- rutile polymorph of TiO2, (001) film at 25% of the full misfit strain on SnO2, space group I212121: r²SCAN+rVV10 (remark: not checked against measurements; its symmetry isn't settled) mean titanium–ligand distance 1.957 angstrom, shortest nearest-neighbour bond length at Ti sites 1.911 angstrom, effective coordination number of Ti 5.9, maximum Ti displacement from the ideal position 0.06 angstrom, maximum O displacement from the ideal position 0.00 angstrom
- hydroxylated α-Al2O3(0001) with 15.3 bridging OH/nm², reaction O-H* + (O)2MoCl3* → (O)3MoCl2* + HCl (later ligand exchange; following O-H* + MoCl5 → O-MoCl4* + HCl and then O-H* + O-MoCl4* → (O)2MoCl3* + HCl; the grafted Mo is bonded to two O and one OH of the surface), surface supercell of 1.37 nm²: r²SCAN+rVV10 (remark: not checked against measurements) E_des (product) 0.48 eV
- perovskite-phase CaTiO3 with La occupying 4 of the Ca sites and Al occupying 4 of the Ti sites in 8 formula units, single SQS, zero stress, space group P1, pseudocubic axes with a ≤ b ≤ c: PBEsol on r²SCAN+rVV10 geometries (remark: not checked against measurements) mean Born effective charge Z*aa of O -2.68 e, average Born dynamical charge of O along b -2.69 e, mean oxygen Born dynamical charge along c -2.72 e
- clean Si(001)-2x1, reaction Si4H10(g) → Si2H5* + Si2H5* (dissociative adsorption; the two halves go to facing atoms of two dimer rows) at whichever two nearby dimer atoms give the lowest path (bare Si and bare Si), surface supercell of 2.36 nm²: r²SCAN+rVV10 zero-point energy correction to the activation energy from the adsorbed state 0.01 eV, zero-point correction to ETS, with the separated reactants as the zero of energy -0.01 eV, ΔE_ZPE of adsorption, prior to reaction -0.03 eV
- A-type lanthana, oxygen-site fluorine (FO), lattice site of multiplicity 1 and Wyckoff letter a, bonded to 6 La and 6 O, bond lengths averaging 2.94 Å: HSE06 nearest-neighbour F–La distance, charge state +1 2.82 angstrom, F dopant offset from the lattice site at q = +1 0.00 angstrom, nearest-neighbour F–La distance, charge state 0 2.80 angstrom, F dopant offset from the lattice site at q = 0 0.01 angstrom
- Al–Gd co-doped polar o-phase HfO2 (Pca2_1) with Al on 3.12% and Gd on 3.12% of cation sites, compensated by vacancies on 1.56% of O sites, zero external stress, single Hf30AlGdO63 SQS cell, concerted ferroelectric switching via tetragonal geometry: r²SCAN+rVV10 (remark: the tetragonal structure is distorted; 4f levels left out) V‡ per cation site 33.58 Å3, calculated Eg (at the transition state) 4.75 eV
- the reaction Ru(chd)(CO)3* + O* → Ru(cyclo[CH2CHCHCHCHCH])(CO)3* + OH* on Ru(0001), chd: 1,3-cyclohexadiene: rev-vdW-DF2 TS C···H distance (bond cleavage) 1.47 angstrom, dTS(H-O), forming bond 1.22 angstrom, imaginary frequency of the transition state (magnitude, rigid slab) 1504 cm-1, transition-state net Bader charge of the adsorbate -1.97 e, zero-point energy correction to the forward activation energy -0.17 eV
- Al_i in amorphous Zn2SiO4, defect charge +1, ensemble average over cells: r2SCAN (remark: not checked against measurements; a learned potential made the glass; charge or spin leaves the guest in some cells) barrier to diffuse 10 Å from its lowest-energy site 3.76 eV
- bare W(110), reaction [C5H13O2Si]* + Mo(CO)6 → [C5H13O2Si]Mo(CO)5* + CO at a full inhibitor layer of trimethoxy(propyl)silane (bound by Si(nPr)(OMe)3 → SiC5H13O2* + CH2O* + ½ H2; 2.0 per nm²), 1.48 nm² cell: r²SCAN+rVV10 (remark: not checked against measurements) reaction energy to the adsorbed products, relative to the separated reactants 1.02 eV
- SiGe (F-43m) with P on 3.12% of the Ge sites (7.3×10²⁰ cm⁻³), ordered alloy, periodic array of neutral dopants, at the undoped r2SCAN lattice, no spin-orbit coupling: HSE06 on r²SCAN geometries (remark: this method missed its lab check) calculated bandgap shift upon doping, measured between the host-like band edges -0.018 eV
- aqueous cleavage of the Ga-O bond of [Ga(OH)3-OSi(OH)3]⁻ (a cluster model of a silicate of Ga) by water, model with 3 extra explicit waters, bond hydrolysis in pure water: PBE0-D3(BJ)/SMD//B3LYP-D4 (remark: this method missed its lab check; the metal has fewer neighbors than in many solids, so may react far more easily than its film; the metal may hold too few waters; ωB97M-V's barriers on metals are below measured ones; forms with a further bridge, which can be much lower, were left out) free energy of activation ΔG_act (25 °C, max. rise from reactants or any prior minimum) 72.8 kJ/mol, log10 of the Eyring rate constant per bond (s⁻¹) in pure water at 25 °C 0.0
- amorphous Ga2O3, O atom (bonded to 3 Ga; 3.12 Å from the defect) at an O vacancy (charge +2; the missing O was bonded to 3 Ga; nearest metals Ga at 2.4 Å, Ga at 2.4 Å, Ga at 3.0 Å, Ga at 3.2 Å and Ga at 3.5 Å): r2SCAN (remark: not checked against measurements; a learned potential made the glass; includes a lasting rearrangement of the glass; without the cell's charged background, about 0.2 eV higher per unit of positive charge; with the core hole its sign may differ) O 1s binding energy shift without final-state effects, relative to the O average in the defect-free film 0.47 eV, initial-state oxygen 1s core-electron binding energy minus that of the same atom without the defect 0.50 eV